DFT results

CH2CH2I(ads) → C2H4(ads) + I(ads) on the Ru(0001) surface; harmonic transition-state theory on optB88-vdW//rev-vdW-DF2 (remark: the same calculation in rev-vdW-DF2 missed its lab check on barriers; no saddle, as the path falls straight to the products; a reactant or product has no intact minimum); log10 of the backward rate constant in s⁻¹ (300 °C, per site at unit coverages): -3.8
BCl3* → BCl2* + Cl* on Mo(321) already carrying 23.4 × 10¹⁴ B adatoms/cm², 1.11 nm² cell; harmonic transition-state theory on rev-vdW-DF2 (remark: this method missed its lab check on clean surfaces' barriers; the surface itself rearranges; the layer rearranges into a lower form than its reference; the layer has a lower arrangement that the search missed; the saddle has no imaginary mode on a rigid slab; counts from the reactant's rearranged layer); log10 of the backward rate constant in s⁻¹ (300 °C, per site at unit coverages): 9.1